Computed values

Q: What does r2SCAN+rVV10//rev-vdW-DF2 give for HCHO adsorbed on Rh(111) precovered with 1.9 (Cp) per nm² (1.57 nm² cell) (remark: the same calculation in rev-vdW-DF2 missed its lab check on clean surfaces; the slab's lower magnetic state isn't used; the clean surface's cell may differ in width)?
A: The change in adsorption energy from the clean surface (positive if weaker) is 0.01 eV.

Task: estimate the optB88-vdW//rev-vdW-DF2 result for MoO₂(acac)2 on O-precovered Mo(110) (4.6 O per nm²) (1.75 nm² cell, acac: acetylacetonate) (remark: the same calculation in rev-vdW-DF2 missed its lab check on clean surfaces; an adsorbed state may be short-lived).
Answer: change in adsorption energy from the clean surface (positive if weaker) 0.48 eV

Task: estimate the r2SCAN+rVV10//rev-vdW-DF2 result for N₂H₄* on Ru(10-15) at an acac precoverage of 1.8 nm⁻² (1.69 nm² cell, acac: acetylacetonate) (remark: the same calculation in rev-vdW-DF2 missed its lab check on clean surfaces; the clean surface's cell may differ in width).
Answer: change in adsorption energy from the clean surface (positive if weaker) -0.56 eV

Q: What does r2SCAN+rVV10//rev-vdW-DF2 give for (CH3)3CNH2 adsorbed on Ir(111) precovered with 1.9 (Cp) per nm² (1.61 nm² cell) (remark: the same calculation in rev-vdW-DF2 missed its lab check on clean surfaces; the layer has a lower arrangement that the search missed; the clean surface's cell may differ in width)?
A: The change in adsorption energy from the clean surface (positive if weaker) is 0.27 eV.

Q: What does optB88-vdW//rev-vdW-DF2 give for SiH₃N(CH₃)₂ on Si-terminated TaSi₂(10-12) with a preadsorbed CH₃O density of 7.9 × 10¹⁴ cm⁻² (1.53 nm² cell) (remark: the same calculation in rev-vdW-DF2 missed its lab check on clean surfaces; the surface itself rearranges; the layer rearranges into a lower form than its reference; an adsorbed state may be short-lived; it may split as it lands; the layer has a lower arrangement that the search missed; the search may have missed a lower arrangement of the layer; may include a further rebuilding of the surface; it binds differently on the clean surface)?
A: The change in adsorption energy from the clean surface (positive if weaker) is 0.99 eV.

Task: estimate the rev-vdW-DF2 result for SiHI₂ adsorbed on (112)-oriented, Si-terminated tetragonal MoSi₂ after prior adsorption of 5.6 I atoms/nm² (1.24 nm² cell) (remark: this method missed its lab check on clean surfaces; the surface itself rearranges; the layer rearranges into a higher form than its reference, and a lower one may exist; an adsorbed state may be short-lived; the search may have missed a lower arrangement of the layer).
Answer: change in adsorption energy from the clean surface (positive if weaker) 1.22 eV

Q: What does RPBE//rev-vdW-DF2 give for SiH3 adsorbed on Si-terminated CoSi2(111) precovered with 2.7 Me-amd per nm² (1.49 nm² cell, Me-amd: N,N'-dimethylacetamidinate) (remark: the same calculation in rev-vdW-DF2 missed its lab check on clean surfaces; the layer has a lower arrangement that the search missed; the clean surface's cell may differ in width)?
A: The change in adsorption energy from the clean surface (positive if weaker) is 0.04 eV.